| formula | system | method | remark | result |
|---|---|---|---|---|
| Si(100)-(2×1), with one OH and one H on each dimer, and every OH on the same side of the row | C atom (in C4H12NSi; bonded to 3 H and C; one of 2 alike) of the adsorbed product of the step O-H* + SiH2(NEt2)2 → O-SiH2(NEt2)* + HNEt2, coverage 0.85 per nm² | HSE06 ΔSCF on r2SCAN+rVV10 geometries | its lab check passed, but had no case like this; the surface is metastable, as it has a lower form; the product may have lower forms | C 1s core ionization energy (relative to the vacuum level of the surface with no adsorbate, calibrated using one experimental peak) 289.74 eV |
| bare Ta(110) surface | C atom (in C4H12NSi; bonded to 3 H and N; one of 2 alike) of reacted SiMe2(NMe2)2 (split into C4H12NSi (on Ta), C2H5N (on Ta) and H (on Ta)), coverage 0.81 per nm² | r2SCAN ΔSCF on r2SCAN+rVV10 geometries | its lab check passed, but had no case like this; other products may be lower | C 1s BE (vs. EF, one-point calibration to experiment) 285.65 eV |
| bare amorphous Al2O3 | C atom (bonded to 3 H and O) of intact adsorbed MeOH, coverage 0.90 per nm² | r2SCAN ΔSCF on r2SCAN+rVV10 geometries | one small patch, and a learned potential made the glass; at best metastable, as a reacted form is lower | C 1s core ionization energy (relative to the vacuum level of the surface with no adsorbate, calibrated using one experimental peak) 293.60 eV |
| aminated monoclinic HfO2(001) slab with 3.8 NH2 and 3.8 OH per nm², both in bridge sites | C atom (in CHO2; bonded to H and 2 O) of reacted HCOOH (split into CHO2 (on Hf) and H (on N)), coverage 0.95 per nm² | HSE06 ΔSCF on r2SCAN+rVV10 geometries | its lab check passed, but had no case like this; the surface is metastable, as it has a lower form; other products may be lower; less sure, as electrons probably drifted into a level that the hole pulls down | C 1s core ionization energy (relative to the vacuum level of the surface with no adsorbate, calibrated using one experimental peak) 293.90 eV |
| p(2×2)-O/Ir(111) (0.25 ML, fcc hollow) | C atom (bonded to 3 H and N) of intact adsorbed MeNH2, coverage 0.98 per nm² | r2SCAN ΔSCF on r2SCAN+rVV10 geometries | its lab check passed, but had no case like this | C 1s BE (vs. EF, one-point calibration to experiment) 285.49 eV |
| amorphous Si3N4 with 4.3 NH2 and 4.3 NH per nm² | C atom (in a molecule with no bond to the surface; bonded to 3 H and C; one of 2 alike) of intact adsorbed iPrOH, coverage 0.86 per nm² | PBEsol ΔSCF on r2SCAN+rVV10 geometries | its lab check passed, but had no case like this; one small patch, and a learned potential made the glass; the surface is metastable, as it has a lower form | C 1s core ionization energy (relative to the vacuum level of the surface with no adsorbate, calibrated using one experimental peak) 289.13 eV |
| bare hexagonal La2O3(0001) surface | C atom (bonded to 3 H and C; one of 2 alike) of intact adsorbed acetylacetone (enol), coverage 0.83 per nm² | r2SCAN ΔSCF on r2SCAN+rVV10 geometries | its lab check passed, but had no case like this; at best metastable, as a reacted form is lower; a little less sure, as it converged slowly | C 1s core ionization energy (relative to the vacuum level of the surface with no adsorbate, calibrated using one experimental peak) 289.46 eV |
| bare Mo(110) surface | C atom (bonded to 3 H and C; one of 4 alike) of intact adsorbed Hf(NEtMe)4, coverage 0.65 per nm² | RPBE ΔSCF on r2SCAN+rVV10 geometries | its lab check passed, but had no case like this; a charge-transfer final state, so the main line may lie higher | C 1s BE (vs. EF, one-point calibration to experiment) 285.42 eV |
| bare Co(0001) | C atom (bonded to H and 2 C, and to 2 Co of the surface; one of 2 alike) of intact adsorbed thiophene, coverage 1.19 per nm² | r2SCAN ΔSCF on r2SCAN+rVV10 geometries | its lab check passed, but had no case like this; at best metastable, as a reacted form is lower | C 1s BE (vs. EF, one-point calibration to experiment) 284.60 eV |
| bare (10-10) facet of hexagonal wurtzite ZnO | C atom (in C9H21O3Ti; bonded to 3 H and C; C-C 1.52 Å; one of 2 alike) of the adsorbed product of the step Ti(OiPr)4 → Ti(OiPr)3* + OiPr*, coverage 0.75 per nm² | HSE06 ΔSCF on r2SCAN+rVV10 geometries | its lab check passed, but had no case like this; the product may have lower forms | C 1s core ionization energy (relative to the vacuum level of the surface with no adsorbate, calibrated using one experimental peak) 290.81 eV |
| amorphous SiO2 with 2.1 OSiMe3 and 2.1 OH per nm² | C atom (in C3H6O2; bonded to 2 O and C, and to C of the surface) of reacted EtCOOH (turned into C4H9O2 (with CH3 from the slab, on Si)), coverage 0.69 per nm² | HSE06 ΔSCF on r2SCAN+rVV10 geometries | its lab check passed, but had no case like this; one small patch, and a learned potential made the glass; the surface is metastable, as it has a lower form; other products may be lower | C 1s core ionization energy (relative to the vacuum level of the surface with no adsorbate, calibrated using one experimental peak) 292.73 eV |
| zinc-blende ZnS(110), with one H2S for each top Zn, a third of them split into SH and H | C atom (in C5H16NSi, which has no bond to the surface; bonded to 3 H and N; one of 2 alike) of reacted SiMe3(NMe2) (turned into C5H16NSi (with H from the slab, with no bond to the surface)), coverage 0.82 per nm² | r2SCAN ΔSCF on r2SCAN+rVV10 geometries | its lab check passed, but had no case like this; the surface is metastable, as it has a lower form; other products may be lower | C 1s core ionization energy (relative to the vacuum level of the surface with no adsorbate, calibrated using one experimental peak) 291.72 eV |
| Ru(0001) with one hcp-bound O atom per four top-layer Ru atoms (2×2 periodicity) | C atom (bonded to 2 F, and to 2 Ru of the surface) of intact adsorbed CF2, coverage 0.99 per nm² | PBEsol ΔSCF on r2SCAN+rVV10 geometries | its lab check passed, but had no case like this; at best metastable, as a reacted form is lower | C 1s BE (vs. EF, one-point calibration to experiment) 286.92 eV |
| bare W(110) surface | C atom (in CO; bonded to O, and to 3 W of the surface) of reacted COS (split into CO (on W) and S (on W)), coverage 0.88 per nm² | PBEsol ΔSCF on r2SCAN+rVV10 geometries | its lab check passed, but had no case like this; other products may be lower | C 1s BE (vs. EF, one-point calibration to experiment) 284.84 eV |
| bare β-Ga2O3 (010) surface | C atom (bonded to 2 O and C, and to O of the surface) of intact adsorbed acetic acid, coverage 0.73 per nm² | r2SCAN ΔSCF on r2SCAN+rVV10 geometries | its lab check passed, but had no case like this; the surface is metastable, as it has a lower form; at best metastable, as a reacted form is lower; a bond of the surface opens | C 1s core ionization energy (relative to the vacuum level of the surface with no adsorbate, calibrated using one experimental peak) 294.73 eV |
| bare TiN(100) | C atom (in C3H8N; bonded to 2 H, N and C) of the adsorbed product of the step Zr(NEtMe)4 → Zr(NEtMe)3* + NEtMe*, coverage 0.86 per nm² | r2SCAN ΔSCF on r2SCAN+rVV10 geometries | its lab check passed, but had no case like this; the product may have lower forms; the hole is probably overscreened in this small cell | C 1s BE (vs. EF, one-point calibration to experiment) 286.42 eV |
| gaseous dicobalt octacarbonyl (Co2(CO)8) | C atom (bonded to O and 2 Co; one of 2 alike), isolated molecule | r2SCAN ΔSCF on r2SCAN+rVV10 geometries | - | EB(C 1s) (E_vac = 0, calibrated to one experimental line) 293.29 eV; ΔBE(C 1s) vs. gas-phase CH4 (reference C bonded to 4 H) 2.45 eV; C 1s BE shift, initial-state part (reference: C bonded to 4 H in gas-phase CH4) 4.39 eV; final-state relaxation contribution to the C 1s chemical shift from carbon bonded to 4 hydrogen atoms in the free CH4 molecule -1.94 eV |
| bare anatase TiO2(101) | C atom (bonded to 3 F and C; one of 2 alike) of intact adsorbed hexafluoroacetylacetone (enol), coverage 0.86 per nm² | PBEsol ΔSCF on r2SCAN+rVV10 geometries | its lab check passed, but had no case like this; at best metastable, as a reacted form is lower | C 1s core ionization energy (relative to the vacuum level of the surface with no adsorbate, calibrated using one experimental peak) 297.31 eV |
| bare Cu(111) surface | C atom (in a molecule with no bond to the surface; bonded to H and 2 C; one of 6 alike) of intact adsorbed benzene, coverage 1.14 per nm² | PBEsol ΔSCF on r2SCAN+rVV10 geometries | its lab check passed, but had no case like this; a charge-transfer final state, so the main line may lie higher | C 1s BE (vs. EF, one-point calibration to experiment) 284.43 eV |
| bare GaAs(110) | C atom (bonded to 3 H and C; one of 2 alike) of intact adsorbed AlMe2(OiPr), coverage 0.74 per nm² | r2SCAN ΔSCF on r2SCAN+rVV10 geometries | its lab check passed, but had no case like this | C 1s core ionization energy (relative to the vacuum level of the surface with no adsorbate, calibrated using one experimental peak) 289.59 eV |
| bare Al(111) surface | C atom (bonded to H, 2 C and Hf; one of 5 alike) of intact adsorbed HfCp(NMe2)3, coverage 0.91 per nm² | PBEsol ΔSCF on r2SCAN+rVV10 geometries | its lab check passed, but had no case like this; the hole is probably overscreened in this small cell; a charge-transfer final state, so the main line may lie higher | C 1s BE (vs. EF, one-point calibration to experiment) 285.71 eV |
| bare NiSi(010), in the setting Pnma, whose b is the shortest axis | C atom (bonded to H and 2 C, and to Si of the surface; one of 2 alike) of intact adsorbed CpH, coverage 0.89 per nm² | r2SCAN ΔSCF on r2SCAN+rVV10 geometries | its lab check passed, but had no case like this; the thin slab distorts; the surface is metastable, as it has a lower form | C 1s BE (vs. EF, one-point calibration to experiment) 283.99 eV |
| bare Rh(111) | C atom (in CH3; bonded to 3 H, and to 3 Rh of the surface) of the adsorbed product of the step NMe2* → NMe* + CH3* (earlier: NMe2 is adsorbed alone), coverage 1.01 per nm² | r2SCAN ΔSCF on r2SCAN+rVV10 geometries | its lab check passed, but had no case like this; the product may have lower forms | C 1s BE (vs. EF, one-point calibration to experiment) 284.04 eV |
| hydroxylated monoclinic ZrO2(-111), with 4.5 bridging OH per nm² | C atom (bonded to 2 H, C and Al; C-C 1.53 Å, C-Al 2.01 Å) of intact adsorbed AlEt3, coverage 0.75 per nm² | HSE06 ΔSCF on r2SCAN+rVV10 geometries | its lab check passed, but had no case like this; a bond of the surface opens | C 1s core ionization energy (relative to the vacuum level of the surface with no adsorbate, calibrated using one experimental peak) 287.76 eV |